Calculated properties

Within DFT-r2SCAN, a Zn atom (bonded to 4 O; 2.55 Å from the defect) at an O vacancy holding one H (charge -1; as H on metal; the missing O was bonded to 1 In, 1 Ga and 2 Zn; nearest metals Ga at 1.9 Å, Zn at 2.1 Å, In at 2.3 Å, Ga at 2.4 Å and Zn at 2.5 Å) in amorphous InGaZnO4 generated with a cooling rate of 270 K/ps (remark: not checked against measurements; a learned potential made the glass; metals trap two of the electrons, and in HSE06 such forms are almost never as stable as charge +1; without the cell's charged background, about 0.2 eV higher per unit of positive charge; with the core hole its sign may differ) is found to have a ΔEB(Zn 1s, initial state) with respect to the pristine-film Zn average of 0.44 eV and a change in the atom's initial-state Zn 1s binding energy on introducing the defect of 0.57 eV.
gaseous NiMe (name: methylnickel) was studied in binary-encounter-Bethe (BEB) theory on Hartree-Fock orbitals with an ωB97M-V threshold (remark: not checked against measurements; Hartree-Fock's electronic state may differ from DFT's), where its electron-impact ionization rate constant (Maxwellian EEDF, Te = 2 eV) equals 3.9e-16 m³/s, its electron-impact ionization rate constant (Maxwellian EEDF, Te = 3 eV) equals 2.3e-15 m³/s, its electron-impact ionization rate constant (Maxwellian EEDF, Te = 5 eV) equals 1.2e-14 m³/s and its electron-impact ionization rate constant (Maxwellian EEDF, Te = 10 eV) equals 5e-14 m³/s.
the appearance of Cd⁺ from gas-phase CdBr under electron impact (co-products: Br + 2 e⁻) was studied in r2SCAN-D4//ωB97X-D3(BJ) (remark: not checked against measurements), where its reaction threshold energy from thermochemistry at 0 K equals 10.57 eV.
A C atom (bonded to H, O and C) of gaseous butanal (gas phase, single molecule) was studied in RPBE ΔSCF on r2SCAN+rVV10 geometries, where its C 1s binding energy (referenced to the vacuum level, calibrated to one measured line) equals 293.44 eV and its C 1s BE shift from C with 4 bonded H neighbors in CH4 vapor equals 2.60 eV.
a supported Mo_6 cluster on NH2- and NH-covered β-Si3N4(10-10) (4.5 and 4.5 per nm², respectively) (not reacted with the substrate) was studied in r2SCAN+rVV10 (remark: this method missed its lab check; may include a change of the surface itself; a lower flat form between the capping groups may have been missed), where its energy of the heaped or upright form less the flat-lying form equals -3.25 eV.
Within PBE0-D3(BJ)//ωB97X-D3(BJ), the dissociative attachment process e + TaH4 → H⁻ + TaH3 in the gas phase (remark: not checked against measurements) is found to have a reaction threshold energy from thermochemistry at 0 K of 2.32 eV.
the reaction Ir(C2H4)2(acac)(g) + 35/4 O2(g) → Ir(s) + 7 CO2(g) + 2 CO(g) + 4 H2(g) + 7/2 H2O(g) (acac: acetylacetonate) was studied in CCSD(T) with measured sublimation enthalpies, where its enthalpy change of the reaction at 298 K equals -37.28 eV.
Within r2SCAN+rVV10, NiCp2 adsorbed on α-cristobalite SiO2(101) with 2.4 OSiMe3 and 2.4 OH per nm² (not dissociated, surface concentration 0.61E14 cm-2) (remark: not checked against measurements; one of several forms of this termination; at best metastable, as a reacted form is lower in r2SCAN+rVV10) is found to have an adsorption energy, negative when adsorption is favourable of -0.46 eV.
Within transition-state theory on r2SCAN+rVV10 (no better than guessing on published processes), the initial uptake of MoO2Cl2 after the inhibitor butylphosphonic acid (100 Pa; a layer with a one-molecule gap in each cell wherever it stays) on bare TiN(100) versus amorphous HfO2 with 6.7 OH per nm² (precursor at 10 Pa) (remark: this method missed its lab check on sticking probabilities; first steps on ideal surfaces, not a film's selectivity; one patch of a glass that a learned potential made; the limits are for a further step that takes 1 s or no time; this approach missed its lab check on selectivity; uptake on HfO2 is rough; uptake on TiN(100) is rough) is found to have a lower-bound log₁₀ uptake-rate ratio, TiN(100)/HfO2, at 250 °C of -5.0, a lower-bound log₁₀ uptake-rate ratio, TiN(100)/HfO2, at 400 °C of -4.9, a lower-bound log₁₀ uptake-rate ratio, TiN(100)/HfO2, at 550 °C of -4.4, a log10 of the TiN(100)/HfO2 uptake rate ratio, upper limit, at 250 °C of -2.2, a log10 of the TiN(100)/HfO2 uptake rate ratio, upper limit, at 400 °C of -1.9 and a log10 of the TiN(100)/HfO2 uptake rate ratio, upper limit, at 550 °C of -1.7.
gaseous LaCl2(SH)⁻ (doublet, anion of: dichloro(sulfanyl)lanthanum) was studied in ωB97X-D3(BJ), where its centre-to-ligand La–Cl distance equals 2.671 Å, its La–S distance equals 2.755 Å, its angle Cl-La-Cl equals 119 degrees, its smallest angle subtended at lanthanum by its chlorine and sulfur neighbours equals 110 degrees and its largest ∠Cl–La–S equals 116 degrees.
Within transition-state theory on r2SCAN+rVV10, (cyclopentadienyl)tris(dimethylamido)hafnium adsorbed on a full inhibitor layer of butylphosphonic acid (bound by BuPO3H2 + OH* → PC4H10O3* + H2O; 3.3 per nm²), less one molecule per cell, on amorphous HfO2 with 6.7 OH/nm² (in-plane cell area 1.19 nm²) (remark: not checked against measurements; one patch of a glass that a learned potential made; with estimated vibrations) is found to have an activation energy for molecular desorption from the Arrhenius equation at 250 °C of 1.10 eV, a log10 of the pre-exponential factor for molecular desorption in s⁻¹ at 250 °C of 19.1, a log10 of the molecular desorption rate constant in s⁻¹ at 150 °C of 6.0, a log10 of the molecular desorption rate constant in s⁻¹ at 250 °C of 8.5 and a log10 of the molecular desorption rate constant in s⁻¹ at 350 °C of 10.2.
Within DFT-HSE06, interstitial Pt in diamond cubic Si (Fd-3m) (neutral) (remark: from a small supercell, whose images affect the defect strongly) is found to have a d(Pt–Si) for the 6 closest Si atoms of 2.40 Å.